At the HSE06 level, Sr₂CaNAs [Imma] shows a harmonic mean of the directional hole effective masses of 0.286 mₑ.